With r2SCAN, we obtain for a Zn atom (neighbours O at 1.97, 2.01, 2.16 and 2.18 Å; nearest metal Ga at 2.68 Å; 1.9 Å from the defect) at an O vacancy holding one H (charge 0; as H on metal; the missing O was bonded to 1 In, 1 Ga and 1 Zn; nearest metals Ga at 1.9 Å, Zn at 1.9 Å, In at 2.5 Å, Ga at 2.6 Å and In at 2.9 Å) in amorphous InGaZnO4 (remark: a learned potential made the glass; it may ionize in a larger cell; this form is never the stable one in HSE06) a net s spin on the atom (in its PAW sphere) of 0.027 electrons, a net p spin on the atom (in its PAW sphere) of 0.033 electrons and a net d spin on the atom (in its PAW sphere) of 0.016 electrons. With r2SCAN, we obtain for a Ga atom (neighbours O at 1.86, 1.88, 1.89, 1.94 and 2.14 Å; nearest metal Zn at 2.94 Å; 4.63 Å from the defect) at an O vacancy holding one H (charge 0; as H on metal; the missing O was bonded to 3 Ga; nearest metals Ga at 1.7 Å, Ga at 1.9 Å, Ga at 2.3 Å, Zn at 3.4 Å and Zn at 3.7 Å) in a-Ga-Zn-O (cation ratio Ga:Zn = 1:2) (remark: a learned potential made the glass; it may ionize in a larger cell; this form is never the stable one in HSE06) a net s spin on the atom (in its PAW sphere) of 0.008 electrons, a net p spin on the atom (in its PAW sphere) of 0.005 electrons and a net d spin on the atom (in its PAW sphere) of 0.001 electrons. With r2SCAN, we obtain for a Ga atom (neighbours O at 1.91, 1.93, 1.94 and 2.08 Å; H at 1.68 Å; nearest metal In at 2.96 Å; 1.58 Å from the defect) at an O vacancy holding one H (charge 0; as H on metal; the missing O was bonded to 2 In and 1 Ga; nearest metals Ga at 1.6 Å, In at 1.7 Å, Ga at 3.3 Å, In at 3.4 Å and Zn at 3.5 Å) in a-InGaZnO (In:Ga:Zn = 2:1:2) (remark: a learned potential made the glass; it may ionize in a larger cell; this form is never the stable one in HSE06) a net s spin on the atom (in its PAW sphere) of -0.005 electrons, a net p spin on the atom (in its PAW sphere) of 0.001 electrons and a net d spin on the atom (in its PAW sphere) of 0.010 electrons. With r2SCAN, we obtain for a Ga atom (neighbours O at 1.87, 1.89, 1.93, 1.99 and 2.01 Å; nearest metal Zn at 2.80 Å; 3.84 Å from the defect) at an O vacancy holding one H (charge 0; as H on metal; the missing O was bonded to 2 Ga and 1 Zn; nearest metals Ga at 1.7 Å, Zn at 2.0 Å, Ga at 2.3 Å, Zn at 3.2 Å and Ga at 3.3 Å) in a-InGaZnO (In:Ga:Zn = 1:3:6) (remark: a learned potential made the glass; this form is never the stable one in HSE06) a net s spin on the atom (in its PAW sphere) of 0.004 electrons, a net p spin on the atom (in its PAW sphere) of 0.004 electrons and a net d spin on the atom (in its PAW sphere) of 0.001 electrons. With LAK on r²SCAN geometries, we obtain for an In atom (neighbours O at 2.11, 2.12, 2.13, 2.21 and 2.21 Å; nearest metal In at 3.21 Å; 4.72 Å from the defect) at an O vacancy holding one H (charge 0; as H on metal; the missing O was bonded to 4 In; nearest metals In at 1.9 Å, In at 2.0 Å, In at 2.5 Å, In at 2.9 Å and In at 4.1 Å) in amorphous In-Ga-Zn oxide (In:Ga:Zn = 10:1:1) (remark: a learned potential made the glass; it may ionize in a larger cell; this form is never the stable one in HSE06) a net s spin on the atom (in its PAW sphere) of 0.002 electrons, a net p spin on the atom (in its PAW sphere) of 0.001 electrons and a net d spin on the atom (in its PAW sphere) of 0.001 electrons. With r2SCAN, we obtain for an In atom (neighbours O at 2.09, 2.12, 2.14 and 2.19 Å; H at 2.35 Å; nearest metal Zn at 3.11 Å; 2.16 Å from the defect) at an O vacancy holding one H (charge 0; as H on metal; the missing O was bonded to 2 In and 1 Zn; nearest metals In at 2.1 Å, In at 2.2 Å, Zn at 2.8 Å, In at 3.5 Å and Zn at 3.7 Å) in a-In-Zn-O (cation ratio In:Zn = 2:1) (remark: a learned potential made the glass; it may ionize in a larger cell; this form is never the stable one in HSE06) a net s spin on the atom (in its PAW sphere) of 0.006 electrons, a net p spin on the atom (in its PAW sphere) of 0.003 electrons and a net d spin on the atom (in its PAW sphere) of 0.002 electrons. Calculations on a Zn atom (neighbours O at 2.07, 2.08, 2.08 and 2.20 Å; H at 1.83 Å; nearest metal Zn at 3.10 Å; 1.72 Å from the defect) at an O vacancy holding one H (charge 0; as H on metal; the missing O was bonded to 2 Ga and 1 Zn; nearest metals Zn at 1.7 Å, Ga at 2.1 Å, Ga at 2.5 Å, Ga at 3.0 Å and Ga at 3.2 Å) in amorphous Ga-Zn oxide (Ga:Zn = 2:1) with r2SCAN (remark: a learned potential made the glass; it may ionize in a larger cell; this form is never the stable one in HSE06) yield a net s spin on the atom (in its PAW sphere) of 0.022 electrons, a net p spin on the atom (in its PAW sphere) of 0.012 electrons and a net d spin on the atom (in its PAW sphere) of 0.005 electrons. With r2SCAN, we obtain for a Zn atom (neighbours O at 1.95, 1.96, 1.99 and 2.05 Å; nearest metal Zn at 2.82 Å; 4.84 Å from the defect) at an O vacancy with one H 3.3 Å away (charge 0; as H on metal; the missing O was bonded to 4 Zn; the metals nearest to the vacant site are In at 1.8 Å, Zn at 2.0 Å, Zn at 2.1 Å, In at 2.5 Å and Zn at 3.4 Å) in a-In-Zn-O (cation ratio In:Zn = 1:5) (remark: a learned potential made the glass; it may ionize in a larger cell; this form is never the stable one in HSE06) a net s spin on the atom (in its PAW sphere) of 0.003 electrons, a net p spin on the atom (in its PAW sphere) of 0.003 electrons and a net d spin on the atom (in its PAW sphere) of 0.002 electrons. Calculations on an In atom (neighbours O at 2.06, 2.09, 2.13, 2.15 and 2.42 Å; nearest metal In at 3.15 Å; 2.48 Å from the defect) at an O vacancy with one H 3.6 Å away (charge 0; as H on metal; the missing O was bonded to 4 In; the metals nearest to the vacant site are In at 2.0 Å, In at 2.2 Å, In at 2.4 Å, In at 2.5 Å and In at 3.5 Å) in amorphous In-Zn oxide (In:Zn = 5:1) with HSE06 on r²SCAN geometries (remark: a learned potential made the glass; it may ionize in a larger cell; this form is never the stable one in HSE06) yield a net s spin on the atom (in its PAW sphere) of 0.007 electrons, a net p spin on the atom (in its PAW sphere) of -0.001 electrons and a net d spin on the atom (in its PAW sphere) of 0.001 electrons. Calculations on an O atom (neighbours In at 2.06 Å (which has 6 O), In at 2.07 Å (6 O), In at 2.14 Å (4 O); 3.14 Å from the defect) at an O vacancy with one H 3.4 Å away (charge 0; as H on metal; the missing O was bonded to 2 In and 1 Ga; the metals nearest to the vacant site are In at 2.0 Å, In at 2.1 Å, In at 3.4 Å, In at 3.5 Å and In at 3.7 Å) in a-In-Ga-O (cation ratio In:Ga = 3:1) with r2SCAN (remark: a learned potential made the glass; this form is never the stable one in HSE06) yield a net s spin on the atom (in its PAW sphere) of 0.007 electrons and a net p spin on the atom (in its PAW sphere) of 0.080 electrons. With LAK on r²SCAN geometries, we obtain for a Zn atom (neighbours O at 1.92, 1.98 and 1.99 Å; H at 1.63 Å; nearest metal Zn at 2.71 Å; 1.63 Å from the defect) at an O vacancy holding one H (charge 0; as H on metal; the missing O was bonded to 1 In and 3 Zn; nearest metals Zn at 2.0 Å, Zn at 2.3 Å, Zn at 2.3 Å, In at 2.4 Å and Zn at 2.7 Å) in a-In-Zn-O (cation ratio In:Zn = 1:2) (remark: a learned potential made the glass; it may ionize in a larger cell; this form is never the stable one in HSE06) a net s spin on the atom (in its PAW sphere) of 0.003 electrons, a net p spin on the atom (in its PAW sphere) of 0.006 electrons and a net d spin on the atom (in its PAW sphere) of 0.002 electrons. With LAK on r²SCAN geometries, we obtain for an In atom (neighbours O at 2.06, 2.08 and 2.08 Å; nearest metal In at 3.27 Å; 2.82 Å from the defect) with the most spin in its sphere at an O vacancy holding one H (charge 0; as H on metal; the missing O was bonded to 1 Ga and 2 Zn; nearest metals Ga at 1.9 Å, Zn at 2.0 Å, Zn at 2.3 Å, In at 2.8 Å and Zn at 3.5 Å) in a-InGaZnO (In:Ga:Zn = 1:1:4) (remark: a learned potential made the glass; it may ionize in a larger cell; this form is never the stable one in HSE06) a net s spin on the atom (in its PAW sphere) of 0.158 electrons, a net p spin on the atom (in its PAW sphere) of 0.088 electrons and a net d spin on the atom (in its PAW sphere) of -0.002 electrons. With r2SCAN, we obtain for an O atom (neighbours Ga at 1.92 Å (which has 4 O), Zn at 1.98 Å (4 O), In at 2.13 Å (5 O), Ga at 2.17 Å (5 O); 2.05 Å from the defect) at an O vacancy with one H 3.4 Å away (charge 0; as H on metal; the missing O was bonded to 2 In and 2 Ga; the metals nearest to the vacant site are In at 2.2 Å, In at 2.3 Å, Zn at 2.4 Å, In at 2.7 Å and Ga at 3.2 Å) in amorphous In-Ga-Zn oxide (In:Ga:Zn = 2:3:1) (remark: a learned potential made the glass; this form is never the stable one in HSE06) a net s spin on the atom (in its PAW sphere) of 0.005 electrons and a net p spin on the atom (in its PAW sphere) of 0.030 electrons. With HSE06 on r²SCAN geometries, we obtain for an O atom (neighbours Ga at 1.84 Å (which has 3 O), Ga at 1.86 Å (4 O), Zn at 2.04 Å (5 O); 3.13 Å from the defect) at an O vacancy holding one H (charge 0; as H on metal; the missing O was bonded to 3 Ga; nearest metals Ga at 1.5 Å, Ga at 2.9 Å, Ga at 3.1 Å, Ga at 3.2 Å and Ga at 3.3 Å) in a-Ga-Zn-O (cation ratio Ga:Zn = 5:1) (remark: a learned potential made the glass; this form is never the stable one in HSE06) a net s spin on the atom (in its PAW sphere) of 0.007 electrons and a net p spin on the atom (in its PAW sphere) of 0.065 electrons. With LAK on r²SCAN geometries, we obtain for an O atom (neighbours Ga at 1.82 Å (which has 3 O), Zn at 1.92 Å (4 O), Zn at 1.96 Å (4 O); 3.21 Å from the defect) at an O vacancy holding one H (charge 0; as H on metal; the missing O was bonded to 1 Ga and 2 Zn; nearest metals Zn at 1.6 Å, Ga at 1.9 Å, Zn at 1.9 Å, Zn at 3.1 Å and Zn at 3.5 Å) in amorphous Ga-Zn oxide (Ga:Zn = 1:5) (remark: a learned potential made the glass; it may ionize in a larger cell; this form is never the stable one in HSE06) a net s spin on the atom (in its PAW sphere) of 0.006 electrons and a net p spin on the atom (in its PAW sphere) of 0.065 electrons. With LAK on r²SCAN geometries, we obtain for an H atom (neighbours Zn at 1.68 Å (which has 3 O), In at 2.04 Å (5 O); nearest O at 2.72 and 2.87 Å) at an O vacancy holding one H (charge 0; as H on metal; the missing O was bonded to 2 In and 1 Zn; nearest metals Zn at 1.9 Å, In at 2.1 Å, In at 2.9 Å, In at 3.2 Å and In at 3.4 Å) in amorphous In-Zn oxide (In:Zn = 1:1) (remark: a learned potential made the glass; it may ionize in a larger cell; this form is never the stable one in HSE06) a net s spin on the atom (in its PAW sphere) of 0.013 electrons. With LAK on r²SCAN geometries, we obtain for an In atom (neighbours O at 2.06, 2.07, 2.11, 2.16 and 2.33 Å; nearest metal In at 3.02 Å; 4.61 Å from the defect) at an O vacancy holding one H (charge 0; as H on metal; the missing O was bonded to 1 In, 1 Ga and 1 Zn; nearest metals Zn at 1.7 Å, Ga at 1.8 Å, In at 2.3 Å, Zn at 3.4 Å and Zn at 3.5 Å) in a-InGaZnO (In:Ga:Zn = 5:1:6) (remark: a learned potential made the glass; it may ionize in a larger cell; this form is never the stable one in HSE06) a net s spin on the atom (in its PAW sphere) of 0.002 electrons, a net p spin on the atom (in its PAW sphere) of -0.001 electrons and a net d spin on the atom (in its PAW sphere) of 0.000 electrons. Calculations on a Ga atom (neighbours O at 1.79, 1.82 and 1.91 Å; nearest metal Ga at 2.91 Å; 1.79 Å from the defect) with the most spin in its sphere at an O vacancy (charge +1; the missing O was bonded to 3 Ga; nearest metals Ga at 1.6 Å, Ga at 1.8 Å, Ga at 2.1 Å, In at 3.1 Å and Ga at 3.6 Å) in amorphous In-Ga oxide (In:Ga = 1:2) with r2SCAN (remark: a learned potential made the glass; it may ionize in a larger cell; this form is never the stable one in HSE06) yield a net s spin on the atom (in its PAW sphere) of 0.041 electrons, a net p spin on the atom (in its PAW sphere) of 0.051 electrons and a net d spin on the atom (in its PAW sphere) of 0.018 electrons.